Simulation summary

Compound, Space group, Case, Theory, Remark, Result
aqueous-phase reaction of OH⁻ with Si(OH)3-SiH3 (Si cluster model) that breaks the Si-Si bond, -, "no further explicit waters, etchant at 1 mol/L, associative path", r2SCAN-D4/SMD//B3LYP-D4, "this method missed its lab check; in ωB97M-V/SMD it lies below a neighboring minimum, so is no barrier from that side; with so few waters the separated reactants lie too high, so the etchant seems too reactive", "Gibbs energy of the second transition state relative to the separated reactants (Si-Si breaks, 25 °C) -43.9 kJ/mol"
Zr4Al3, P6/mmm, -, PBEsol, not checked against measurements, ballistic conductance per area (across the (0001) plane) 0.541 ×10¹⁵ S/m²; ballistic conductance per area (across the (10-10) plane) 0.390 ×10¹⁵ S/m²; ballistic conductance per area (across the (11-20) plane) 0.388 ×10¹⁵ S/m²; ballistic conductance per area (across the (10-11) plane) 0.528 ×10¹⁵ S/m²; ballistic conductance per area (mean over all planes) 0.486 ×10¹⁵ S/m²
OH-terminated β-Ga2O3(010) with 5.8 terminal OH/nm² plus 5.8 bridging OH/nm², -, "reaction O-H* + HfCl4 → O-HfCl3* + HCl (first ligand exchange), 1.37 nm² surface cell", rev-vdW-DF2//r2SCAN+rVV10, r2SCAN+rVV10 missed its lab check on barriers; a higher saddle may lie on the way, "activation barrier (from the adsorbed state) 1.52 eV; transition-state energy (relative to the separated reactants) -0.65 eV; reverse barrier (from the adsorbed products) 0.02 eV; overall barrier (largest rise from any state to a later one, desorption included) 1.63 eV"
"Ru(0001), with a full layer of H in fcc hollows", -, "Si atom (in C7H20NSi, which has no bond to the surface; bonded to 3 C and N) of reacted SiMe3(NEt2) (turned into C7H20NSi (with H from the slab, with no bond to the surface)), coverage 0.99 per nm²", r2SCAN+rVV10, other products may be lower, shortest bond length Si-C 1.85 Å; longest bond length Si-C 1.87 Å; bond length Si-N 1.88 Å; height above the adsorbate-free surface's top heavy atom 4.5 Å
a shorted capacitor of tetragonal (P4mm) PbZr0.5Ti0.5O3 (001) between Ag(001) electrodes, -, "17 cation planes thick, ending in PbO, ordered alloy, fcc Ag strained to fit the film, single domain", LDA on r2SCAN+rVV10 geometries, not checked against measurements; an interface reacted, out-of-plane electric field in the film (negative if it opposes the polarization) -1.1 MV/cm
Si(100) 2×1 with both atoms of every dimer bearing one Cl, -, "etch step (*Si)GeCl3 + Cl(g) → *Si• + GeCl4(g) (Cl• breaking the last Ge-Si back bond, from the Ge side; once the site has reacted with 2 Cl2; Ge in place of the reacting Si atom), 1.18 nm² surface cell", r2SCAN+rVV10, not checked against measurements; includes the strain of a crowded layer; without the halogen atom's spin-orbit coupling, adsorption energy before reaction (negative if bound) -0.38 eV; reaction energy (from the separated reactants to the separated products) -3.72 eV
the gas-phase dissociative ionization e⁻ + RuHCl3 → RuHCl2 + Cl⁺ + 2 e⁻, -, -, CCSD(T)//ωB97X-D3(BJ), not checked against measurements; some of this molecule's thresholds have a large triples correction; a ground state's spin is unsure, thermochemical threshold energy at 0 K 15.33 eV
regular Hf-O bond near the interface of HfO2/nitrided SiO2 on Si(001), -, "1.1 Å into the amorphous SiO2 from interface 2, the first interface of SiO2 with HfO2, total charge 0, reaction: Hf-O + H2O → Hf-OH + H-O", r2SCAN+rVV10, one path at one site in one model; not checked against measurements, energy of the initial state relative to the neutral site alone and H2O in the gas -0.62 eV; energy of the transition state relative to the neutral site alone and H2O in the gas 1.46 eV
the reaction Al(acac)(CH3)* → Al(acac)* + CH3* on Al-terminated RuAl(100), -, acac: acetylacetonate, harmonic transition-state theory on r2SCAN+rVV10//rev-vdW-DF2, the same calculation in rev-vdW-DF2 missed its lab check on barriers, "log10 of the forward rate constant in s⁻¹ (200 °C) -6.1; log10 of the forward rate constant in s⁻¹ (300 °C) -2.8; log10 of the forward rate constant in s⁻¹ (400 °C) -0.5; log10 of the backward rate constant in s⁻¹ (300 °C, per site at unit coverages) 6.7"
an extra K atom in amorphous Si3N4, -, "charge +1, mean over cells", RPA on r2SCAN's orbitals, not checked against measurements; a learned potential made the glass; a saddle is unconfirmed; the guest binds to a flaw of the glass in some cells; a lower path may be missing; from 1 of 4 cells, change from r2SCAN in the barrier to migrate 10 Å from its lowest site -0.06 eV
bare W(110) substrate, -, "ordered monolayer of the phosphonic acid C10H6F17O3P (R-PO(OH)2 → RPO3H* + ½ H2, R = 1H,1H,2H,2H-perfluorodecyl), packing density 2.83 molecules/nm², 1 per supercell", r2SCAN+rVV10 on rev-vdW-DF2 geometries, this kind of calculation missed its lab check; such changes were mostly too negative, change in work function on coating -1.96 eV
chlorinated monoclinic HfO2(-111) (2.3 terminal + 6.9 bridging Cl nm⁻²), -, "etch step *HfCl2 + *O + HF(g) + HF(g) → *HfCl2-F + *O-H + HF(g) (HF splitting its H-F bond over HfCl2 and O, with a second HF as the proton's relay), at a site where one Hf atom starts bonded to O at 1.98, O at 2.03, O at 2.06, O at 2.17, O at 2.31, Cl at 2.42, Cl at 2.73 Å, 1.31 nm² cell", r2SCAN+rVV10, not checked against measurements; a better way to the gas may need less; includes the strain of a crowded layer, desorption energy of the gaseous product 0.69 eV
"Ir(111) slab, initially bare, with F surface coverage of 11.8 atoms per square nanometre", -, 0.76 nm² surface cell, RPBE//r2SCAN+rVV10, r2SCAN+rVV10 missed its lab check on level shifts, work function 7.84 eV; change in work function from the unmodified surface 2.49 eV
quartz (SiO2), "P3221, No. 154", "N interstitial, charge -2, spin 1/2, about C1 symmetry, nucleus: Si with 4 O at 1.68 to 1.74 Å and 1 N at 1.76 Å, 1.76 Å from the atom with the most spin", PBEsol on HSE06 geometries, this charge is never the stable one, net spin on the atom (in its Voronoi cell) -0.001 electrons
amorphous Si3N4 with 4.3 NH2 and 4.3 NH per nm², -, "reaction [CHO2]* + Hf(NMe2)4 → NMe2* + [CHO2]Hf(NMe2)3 (Hf(NMe2)4 = tetrakis(dimethylamido)hafnium) at a full inhibitor layer of HCOOH (bound by HCOOH + NH2* → CHO2* + NH3; 4.3 per nm²), less one molecule per cell,, 1.16 nm² cell", ωB97M-V//r2SCAN+rVV10, not checked against measurements; an unconfirmed saddle; its edge-sharing tetrahedra may be unusually reactive; one patch of a glass that a learned potential made; the slab has a lower form, transition-state energy (relative to the separated reactants) -0.34 eV; activation barrier (from the adsorbed state) 0.87 eV
amorphous HfSiO4, -, one triplet O2 molecule, transition-state theory on r2SCAN+rVV10, not checked against measurements; a learned potential made the glass; the search can miss sites where the gas takes an electron or reacts; uncertain by an order of magnitude or more; a real film may be far more permeable; in some cells the energy may include a settling of the glass, "log10 of the permeability in mol/(m s Pa) (dilute gas, 25 °C, median over 5 cells) -38.3; log10 of the permeability in mol/(m s Pa) (dilute gas, 200 °C, median over 5 cells) -29.9; log10 of the permeability in mol/(m s Pa) (dilute gas, 400 °C, median over 5 cells) -25.5; log10 of the permeability in mol/(m s Pa) (dilute gas, 900 °C, median over 5 cells) -21.0"
"InGaZnO4 (amorphous, low density, 4.75 g/cm³)", -, "O atom (bonded to 2 In and 2 Ga at 1.89 to 2.34 Å), non-defective cell, melt-quench realization 6", LAK on r2SCAN geometries, such values missed their lab check; a learned potential made the glass, quadrupole coupling C_Q of ¹⁷O 1.51 MHz
Si-terminated TaSi2(10-12) with an adlayer of H atoms, -, surface cell area 1.53 nm², rev-vdW-DF2, the surface itself rearranges; at best metastable in rev-vdW-DF2, work function (23.6 per nm²) 4.62 eV; mean Bader charge per adsorbate (23.6 per nm²) -0.55 e
bare TiN(100) versus amorphous SiO2 with 4.1 OH per nm², -, "initial uptake of MoCl5 after the inhibitor ethanol (100 Pa; a full layer wherever it stays), gas-phase precursor at a pressure of 10 Pa", transition-state theory on rev-vdW-DF2//r2SCAN+rVV10 (no better than guessing on published processes), "this method missed its lab check on sticking probabilities; first steps on ideal surfaces, not a film's selectivity; one patch of a glass that a learned potential made; the limits are for a further step that takes 1 s or no time; the slab has a lower form; this approach missed its lab check on selectivity; uptake on TiN(100) is rough", lower limit of log10 of the uptake rate on TiN(100) over that on SiO2 (250 °C) -7.6; lower limit of log10 of the uptake rate on TiN(100) over that on SiO2 (400 °C) -9.1; upper limit of log10 of the uptake rate on TiN(100) over that on SiO2 (250 °C) -5.0; upper limit of log10 of the uptake rate on TiN(100) over that on SiO2 (400 °C) -4.3
carbon-doped oxide (SiCOH) with two CH3 for every three Si (amorphous Si27C18O45H54 model), -, "reaction Si-CH3 + HBr → Si-Br + CH4 of one molecule with one Si-CH3 bond, product of attack on Si bonded to 3 O and 1 C, at one 1.83 Å bond chosen for a low-energy TS, the leaving C linked to 3 H and 1 Si with angles of 110°, 110° and 113° to that bond", r2SCAN+rVV10, the glass is a bond-switching model, Bader charge of the attacked Si 3.16 e; Bader charge of the molecule's Br -0.70 e
single Ir adatom at an A step (with a square microfacet) of Cu(111), -, -, RPBE, "the adatom is metastable, as it's lower once it enters or rearranges the surface", energy at the step's foot relative to the terrace -1.090 eV
cubic BAs, "F-43m, No. 216", "H replacing As, q = -1, S = 1/2, H relaxed off-site, no electron-phonon scattering, defect density 1e20 cm⁻³", HSE06 (partly with r2SCAN force constants) + T-matrix and Boltzmann transport, the same calculation in r2SCAN missed its lab check on dopants that give free carriers; leaves out scattering by the defect's spin or reorientation, lattice thermal conductivity at 300 K (free paths limited by boundaries to 20 nm) 16.4 W/(m K); lattice thermal conductivity at 300 K (free paths limited by boundaries to 100 nm) 35.3 W/(m K); lattice thermal conductivity at 300 K (free paths limited by boundaries to 1000 nm) 58.4 W/(m K)
Cu substituting for one Si atom at a depth of 3.1 Å in Si-terminated PtSi(011), -, axes chosen so that b < a < c, rev-vdW-DF2, -, height of Cu above the clean surface's top atoms -3.13 Å; displacement of Cu from the lattice site 0.09 Å; distance from Cu to the nearest Pt 2.53 Å; distance from Cu to the nearest Si 2.66 Å; Bader charge of Cu 0.23 e; largest displacement of a host atom 0.16 Å
wurtzite-structure GaN containing 16.7 at.% zinc and 16.7 at.% zirconium relative to total cations, -, "no applied stress, one SQS realization with cell contents Ga32Zn8Zr8N48", PBEsol, not checked against measurements, electromechanical coupling kt² 8.5 %
gas-phase dissociative electron attachment e⁻ + SiEt(NMe2)3 → Si(NMe2)3⁻ + C2H5, -, -, r2SCAN-D4//ωB97X-D3(BJ), not checked against measurements, thermochemical threshold energy at 0 K 2.47 eV
gas-phase protolysis Ru(C2H5)Cp(CO)2 + HCl → RuCpCl(CO)2 + C2H6, -, -, ωB97M-V//ωB97X-D3(BJ), -, Eckart tunneling factor at the highest transition state (100 °C) 2.5; Eckart tunneling factor at the highest transition state (200 °C) 1.7; Eckart tunneling factor at the highest transition state (300 °C) 1.4; Eckart tunneling factor at the highest transition state (400 °C) 1.3
hydroxylated monoclinic ZrO2(-111) with 4.5 bridging OH nm⁻², -, "reaction Hf(NMe2)4 → Hf(NMe2)3* + NMe2* (Hf(NMe2)4 = tetrakis(dimethylamido)hafnium), 1.33 nm² supercell", r2SCAN+rVV10, this method missed its lab check on barriers; includes a rearrangement of the surface, activation barrier (from the adsorbed state) 1.32 eV
a free-standing (100) film of 6 cation layers cut from rutile (P42/mnm) TiO2, -, "in-plane lattice relaxed, with areas as cut, bare", r2SCAN+rVV10, not checked against measurements, polar displacement of the cations relative to the anions in the film's middle (in-plane magnitude) 0.111 Å; polar displacement of the cations relative to the anions in the film's middle (out-of-plane magnitude) 0.000 Å
180° domain wall on (110) in ferroelectric orthorhombic Pca2_1 Hf0.5Zr0.5O2 with Al substituted for Hf at the wall, -, "with the tetragonal pattern reversed and the polar layers in register, cations ordered in planes that alternate along c, charge -1, defect at (0, 0, 0) of the non-polar parent's cell, one defect per 74 Å² of wall, wall moving with oxygen crossing the cation plane", HSE06 on r2SCAN+rVV10 geometries, "not checked against measurements; depends on the cell's width; uncorrected for its images' field, which can attract the wall", barrier for the wall to step through the defect (easier direction) 0.326 eV; barrier for the wall to step through the defect (harder direction) 0.502 eV; highest overall climb for the wall to pass the defect (easier direction) 0.483 eV; highest overall climb for the wall to pass the defect (harder direction) 0.502 eV
first intermediate in the aqueous cleavage of the Ge-O bond of GeF3-OSiH3 (a cluster model of SiGe's oxide) by H3PO4, -, "3 further explicit waters, etchant at 1 mol/L, associative path; at this point: adduct", ωB97M-V/SMD//B3LYP-D4, -, Ge-O Wiberg bond order (bond to the leaving group) 0.75; intrinsic atomic orbital charge on the central Ge 1.88 e; intrinsic atomic orbital charge on the leaving O -0.97 e
insertion SiCl(CH3)3(g) + SiCl2(g) → CH3SiCl(CH3)SiCl2CH3(g), -, -, transition-state theory with Eckart tunneling on PW6B95-D3(BJ)//ωB97X-D3(BJ), the same calculation in ωB97M-V missed its lab check on rates; may be far slower at low pressure, "log10 of the rate constant in cm³ molecule⁻¹ s⁻¹ (100 °C, high-pressure limit) -29.6; log10 of the rate constant in cm³ molecule⁻¹ s⁻¹ (200 °C, high-pressure limit) -26.6; log10 of the rate constant in cm³ molecule⁻¹ s⁻¹ (300 °C, high-pressure limit) -24.6; log10 of the rate constant in cm³ molecule⁻¹ s⁻¹ (400 °C, high-pressure limit) -23.2"
Mo(NH3)(OH)* → MoO(NH3)* + H* on the Mo/N-terminated β-Mo2N(001) surface, -, -, rev-vdW-DF2, this method puts whole depositions too far uphill, reaction energy (each species adsorbed separately) -0.70 eV